According to r2SCAN+rVV10, Al2 As2 Ga1 In1 N2 [Cmm2, orthorhombic] (remark: doubtful: it includes the strain energy of another functional's geometry) has an enthalpy of mixing ΔH_mix from the Cmm2 end members In₃GaN₂As₂ and Al₃GaN₂As₂ of 23.95 meV per atom.